{"compound": "monoclinic In₄Sb₃PS₄", "space_group": "No. 8", "method": "GGA-PBEsol", "formation energy [eV per atom]": -0.30}
{"compound": "orthorhombic BeCu₂SiS₄", "space_group": "No. 39", "method": "r2SCAN+D3(BJ)", "formation energy [eV per atom]": -0.78}
{"compound": "monoclinic TiNbSe₄", "space_group": "No. 12", "method": "GGA-PBEsol", "formation energy [eV per atom]": -0.77}
{"compound": "Sr2Zr3O8", "space_group": "C2/m", "method": "r²SCAN", "formation energy [eV per atom]": -3.62}
{"compound": "trigonal Sn₂PtS₆", "space_group": "No. 164", "method": "r2SCAN+D3(BJ)", "formation energy [eV per atom]": -0.55}
{"compound": "cubic TaTi₂", "space_group": "No. 227", "method": "HSE", "remark": "doubtful: it includes the strain energy of another functional's geometry", "formation energy [eV per atom]": 0.18}
{"compound": "orthorhombic ordered Mg₀.₅Zn₀.₅S₀.₂₅Se₀.₅Te₀.₂₅", "space_group": "No. 38", "method": "MS2", "remark": "doubtful: it includes the strain energy of another functional's geometry", "formation energy [eV per atom]": -0.91}
{"compound": "Na2YBiTe4", "space_group": "P2/m", "method": "r2SCAN-L", "formation energy [eV per atom]": -1.08}